Calculations on tetragonal Co1 Hf1 In1 Ni1 (I-4m2, tetragonal) with WC yield a magnetic moment of 0.12 Bohr magnetons per atom.

Calculations on cubic Fe1 Ga2 Mn1 (Fm-3m, cubic) (at the lattice parameters of MnFeAl2) with WC yield a magnetic moment of 0.69 Bohr magnetons per atom.

Calculations on orthorhombic Al1 F5 Mn1 (Immm, orthorhombic) ((100)-plane biaxial strain: +0.8%) with r²SCAN+rVV10 yield a magnetic moment of 0.71 Bohr magnetons per atom.

Calculations on L12 Ni3In (under uniaxial strain of -2.4% in the [001] direction) with PBEsol yield a magnetic moment of 0.17 Bohr magnetons per atom.

With r²SCAN, we obtain for rhombohedral In1 O2 V1 (R-3m, rhombohedral) a magnetic moment of 0.46 Bohr magnetons per atom.

Calculations on orthorhombic Fe1 Re2 Sn3 (Cmmm, orthorhombic) with PBEsol yield a magnetic moment of 0.39 Bohr magnetons per atom.

Calculations on rhombohedral Fe3 Ir1 Sc2 (R-3m, rhombohedral) with PBEsol yield a magnetic moment of 0.78 Bohr magnetons per atom.

Calculations on tetragonal Al1 Co2 Ge1 (P4/mmm, tetragonal) with PBEsol+SOC yield a magnetic moment of 0.29 Bohr magnetons per atom.

With HSE06, we obtain for Ag2MnPbSe4 (I-42m) a magnetic moment of 0.62 Bohr magnetons per atom.

With PBEsol, we obtain for tetragonal Co2 Pd1 Pt5 (I4/mmm, tetragonal) (under uniaxial strain of +2.4% in the [001] direction) a magnetic moment of 0.73 Bohr magnetons per atom.

With r²SCAN, we obtain for orthorhombic Mn2 Os1 Si1 (Pmmm, orthorhombic) ((100)-plane biaxial strain: +2.4%) (remark: doubtful: the run may have ended in a false, metastable or unconverged electronic or spin state) a magnetic moment of 1.65 Bohr magnetons per atom.

With revTPSS, we obtain for tetragonal Al2 Co3 Mn1 (P4/mmm, tetragonal) a magnetic moment of 0.73 Bohr magnetons per atom.